First-principles data

the (010) CoNiCu<sub>4</sub> surface [Cm] (6.1 Å film) was studied in DFT (LDA), where its work function Φ equals 4.57 eV. Within DFT (PBEsol), the (0001) CoPd surface [R-3m] (8.4 Å film) is found to have a γ<sub>surf</sub> of 1.43 J/m². The (110) surface of Sc3GaO [Cmcm] (12.7 Å film) was studied in DFT (r2SCAN), where its computed energy band gap equals 0.00 eV. the (010) La<sub>8</sub>CuSn<sub>2</sub> surface [P-1] (6.4 Å film) was studied in PET-OMAD-S (machine-learned potential), where its γ<sub>surf</sub> equals 0.69 J/m².